| crystal | space group | theory | remark | magnetic moment per atom [μB/atom] |
|---|---|---|---|---|
| calcium pyroantimonate | Imma, #74 | HSE | - | 0.00 |
| CuGeSi₃ | P3̄m1, #164 | SCAN | - | 0.00 |
| Cs₅SiBiAs₂ | Pnma, #62 | r²SCAN | - | 0.00 |
| zirconium silicon telluride | P4/nmm, #129 | r²SCAN+rVV10 | - | 0.00 |
| MgNiGeO₄ | Imma, #74 | r²SCAN+U+rVV10 | - | 0.00 |
| AlTi₄Si₂N₈ | R3m, #160 | GGA-PBEsol | - | 0.00 |
| Cu3GeO4 | P2/m | r²SCANh | the magnetic order is undecided | 0.00 |
| HfZrMoTe₂ | I4mm, #107 | r²SCAN+D4 | - | 0.00 |
| Sc₃Se₂S₂ | C2/m, #12 | r²SCAN | - | 0.00 |
| BaSr₂(AsO₄)₂ | R3̄m, #166 | r²SCAN | - | 0.00 |
| Nb₉V | R3̄m, #166 | r²SCAN | - | 0.00 |
| LiZn₃ | P3̄m1, #164 | r²SCAN | - | 0.00 |